Simulation summary

[DD-RSH-CAM] C1 N4 Si2 (Aea2), chlorine interstitial defect (remark: this charge state isn't settled): shortest Cl–C bond length, q = -3 = 1.85 Å